Simulation summary

| Formula | System | Method | Remark | Result |
|---|---|---|---|---|
| α-cristobalite SiO2(101) with 4.9 single silanols per nm² | C atom (in a molecule with no bond to the surface; bonded to H, O and C) of intact adsorbed benzaldehyde, coverage 0.61 per nm² | r2SCAN ΔSCF on r2SCAN+rVV10 geometries | its lab check passed, but had no case like this; less sure, as electrons probably drifted into a level that the hole pulls down | core-level C 1s binding energy (from the vacuum level of the adsorbate-free surface, calibrated to one measured line) 293.27 eV |
| tetragonal (P42/nmc) ZrO2 with Y on 12.5% of the cation sites and compensating vacancies on 3.12% of the O sites | stress-free, one quasi-random Zr28Y4O62 cell | r2SCAN+rVV10 | - | mean optical permittivity 4.95 |
| bare cobalt(0001) | reaction Zr(NMe2)4 → Zr(NMe2)3* + NMe2* (Zr(NMe2)4 = tetrakis(dimethylamido)zirconium), 0.84 nm² periodic slab model | optB88-vdW//r2SCAN+rVV10 | r2SCAN+rVV10 missed its lab check on barriers; crowded by its periodic images | activation barrier (from the adsorbed state) 0.53 eV; transition-state energy (relative to the separated reactants) -2.05 eV |
| gaseous AlH2(OH) | name: dihydrido(hydroxo)aluminium | r2SCAN-D4//ωB97X-D3(BJ) | not checked against measurements | vertical ionization energy 10.67 eV; adiabatic ionization energy 10.20 eV |